Simulation summary

SrCaMgPSb (Cmc21) was studied in r²SCAN, where its lattice constant a equals 4.425 Å, its lattice constant b equals 16.86 Å, its lattice constant c equals 7.693 Å, its density equals 3.527 g/cm³, its mean distance to the nearest neighbour equals 2.804 Å and its mean distance from Sb to its 8 nearest neighbours equals 3.191 Å.